According to MACE-MPA-0 (machine-learned potential), the (11-20) surface of Cd5S4Te [R3m] (4.2 Å film) has an E_surf of 0.19 J/m^2.

At the MACE-MPA-0 (machine-learned potential) level, the (001) facet of monoclinic CoPdGeSi [P2_1, monoclinic] (4.7 Å film) shows an E_surf of 0.98 J/m^2.

At the PBEsol level, the (11-20) facet of rhombohedral ordered GaP0.2As0.4Sb0.4 [R3m, rhombohedral] (4.1 Å film) shows an E_surf of 0.48 J/m^2.

According to PBEsol, the (10-10) facet of trigonal Zr3CN2 [P-3m1, trigonal] (5.6 Å film) has an E_surf of 2.98 J/m^2.

According to r²SCAN+D3(BJ), the (11-20) surface of LiCuS [P63/mmc] (9.7 Å film) has an E_surf of 0.89 J/m^2.

At the LDA level, the (11-20) facet of trigonal GeSiCSn [P3m1, trigonal] (5.6 Å film) (remark: doubtful: it includes the strain energy of another functional's geometry) shows an E_surf of 1.22 J/m^2.

At the PBEsol level, the (010) facet of orthorhombic AuIn2Sn2 [Fmm2, orthorhombic] (4.9 Å film) shows an E_surf of 0.50 J/m^2.

At the r2SCAN level, the (010) facet of orthorhombic AgCuS [Cmcm, orthorhombic] (6.7 Å film) shows an E_surf of 0.41 J/m^2.

According to PBEsol+D3, the (100) facet of orthorhombic ordered CdS0.8Se0.2 [Imm2, orthorhombic] (6.2 Å film) (remark: doubtful: it includes the strain energy of another functional's geometry) has an E_surf of 0.67 J/m^2.

At the LDA level, the (11-20) facet of rhombohedral PbCdSSe [R3m, rhombohedral] (4.0 Å film) shows an E_surf of 0.27 J/m^2.

According to PBE, the (11-20) facet of wurtzite CdS (6.3 Å film) has an E_surf of 0.34 J/m^2.

According to PBE+D3(BJ), the (010) facet of orthorhombic Zn2SiO4 [Pbam, orthorhombic] (14.0 Å film) (remark: doubtful: it includes the strain energy of another functional's geometry) has an E_surf of 1.33 J/m^2.

At the revPBE+D3 level, the (100) facet of tetragonal GaIn2PAs2 [I-4m2, tetragonal] (4.2 Å film) (remark: doubtful: it includes the strain energy of another functional's geometry) shows an E_surf of 0.62 J/m^2.

At the PBE level, the (110) facet of cubic PbGe [F-43m, cubic] (4.6 Å film) shows an E_surf of 0.41 J/m^2.

According to PBE, the (010) facet of monoclinic ordered In0.75Ga0.25N [Cm, monoclinic] (7.0 Å film) has an E_surf of 1.22 J/m^2.

According to PBEsol+D3(BJ), the (100) facet of tetragonal In2GaP3 [I-4m2, tetragonal] (4.0 Å film) (remark: doubtful: it includes the strain energy of another functional's geometry) has an E_surf of 0.86 J/m^2.